Simulation summary

Q: What does DFT (r2SCAN) give for Ag substituting for Ge (Ag_{Ge}) in pyrite-type GeN2 (Pa-3) (1 in every 16 substituted)?
A: The calculated largest Eg near the Fermi energy is 1.556 eV and the calculated energy gap between occupied and unoccupied states is 0.000 eV.

Q: What does PBE0 give for Ti substituting for Zr (Ti_{Zr}) (next to 6 S) in Sn3Zr2S7Se3 (P1) (1 in every 4 substituted)?
A: The calculated largest Eg near the Fermi energy is 2.075 eV and the calculated energy gap between occupied and unoccupied states is 2.075 eV.

Q: What does DFT (r2SCAN) give for Mg substituting for Si (Mg_{Si}) (site 1 of 2) in SiO2 (C2/m) (1 in every 12 substituted)?
A: The substitutional energy is 7.14 eV.

Task: estimate the DFT (LDA) result for Au substituting for Pd (Au_{Pd}) in L12 Pd3Fe (1 in every 24 substituted) (remark: doubtful).
Answer: net spin magnetisation per cell 32.45 μ_B

Task: estimate the DFT-PBEsol result for the (001) surface of NbRh8 (I4/mmm) (5.7 Å film).
Answer: specific surface energy 2.91 J m⁻²

Q: What does DFT (r2SCAN) give for Sc2Se (P63/mmc)?
A: The DOS near EF (about ±0.4 eV) is 1.274 states/eV per atom.

Task: estimate the DFT (r2SCAN) result for a neutral C-site vacancy (V_{C}) (site 2 of 2) in Nb2TaSc3C6 (C2/m) (36-atom host supercell).
Answer: mean outward NN displacement Δr around the defect 0.091 angstrom and max. displacement of host atoms 0.128 angstrom

Q: What does DFT (r2SCAN) give for the (100) surface of GaAl4As5 (I-4m2) (4.0 Å film)?
A: The ionisation energy is 5.85 eV.

Task: estimate the DFT (LDA) result for a sheet of InCrS3 (Cmc21) (1 layer) (remark: doubtful: it includes the strain energy of another functional's geometry).
Answer: formation energy -0.65 eV/atom

Task: estimate the HISS result for C substituting for N (C_{N}) in TiZrN (Pmmn) (1 in every 8 substituted).
Answer: DOS near EF (about ±0.4 eV) 0.479 states/eV per atom

Q: What does DFT-PBEsol give for Pt substituting for Ni (site 1 of 3) in Y4RhNi3 (Pmm2) (1 in 12)?
A: The DOS near EF (about ±0.4 eV) is 0.706 states/eV per atom.

Q: What does hybrid DFT (HSE06) give for a CoZr2Si(010) slab (Pmc21) (15.9 Å slab)?
A: The calculated Eg is 0.00 eV.

Task: estimate the DFT-PBEsol result for Ga2SeTe2 (Cc).
Answer: CBM effective mass 0.23 m₀

Q: What does DFT (LDA) give for a sheet of VCl3 (P-31m) (2 layers)?
A: The magnetic moment per atom is 0.50 Bohr magnetons per atom.

Task: estimate the SCAN+rVV10 result for a SnHf8(101) slab (I4/mmm) (7.8 Å slab).
Answer: DOS near EF (about ±0.2 eV) 1.243 states/eV per atom

Task: estimate the r2SCAN+D3(BJ)-ATM result for a neutral Ti-site vacancy (V_{Ti}) in ordered Zr0.5Ti1.5C (P-3m1) (36-atom host supercell) (remark: doubtful: the average over energy may be far from the value at the Fermi level itself, and can even change the other way).
Answer: DOS near EF (about ±0.4 eV) 0.757 states/eV per atom

Task: estimate the optB86b-vdW result for Bi substituting for Ru (Bi_{Ru}) in RuB (P-6m2) (1 in every 18 substituted) (remark: doubtful: it includes the strain energy of another functional's geometry).
Answer: substitutional energy 6.53 eV

Task: estimate the DFT-PBEsol result for Au3CuCo3Sc2 (Cm) (remark: doubtful: the cell and its end members may not have kept one structure).
Answer: alloy formation enthalpy from the Fmmm parent compounds Sc2Co3Cu4 and Sc2Co3Au4 -15.36 meV atom⁻¹

Q: What does HSE06+D3(BJ) give for a neutral S-site vacancy (V_{S}) (6-fold site) in ikunolite (Bi4S3) (supercell of 28 atoms, under bismuth-rich conditions) (remark: doubtful: it includes the strain energy of another functional's geometry)?
A: The E_f is 2.00 eV.

Q: What does DFT (r2SCAN) give for a Mo4Sc3(100) slab (I4/mmm) (6.3 Å slab)?
A: The workfunction is 3.63 eV.

Task: estimate the DFT (r2SCAN) result for an AlZnSc2(110) slab (P4/mmm) (7.0 Å slab).
Answer: DOS near EF (about ±0.2 eV) 0.813 states/eV per atom

Task: estimate the vdW-DF3-opt1 result for a Zn2IrY8(110) slab (C2/m) (9.6 Å slab) (remark: doubtful: it includes the strain energy of another functional's geometry).
Answer: specific surface energy 1.16 J m⁻²

Task: estimate the HSE03 result for a rock-salt ZnO(110) slab (Fm-3m) (4.5 Å slab).
Answer: electron affinity (EA) 5.28 eV
As measured, ZnO (wurtzite, P63mc) has an electron affinity of 4.35 eV.

Task: estimate the N12 result for an In3Rh2La2(100) slab (C2/m) (14.1 Å slab).
Answer: workfunction 2.95 eV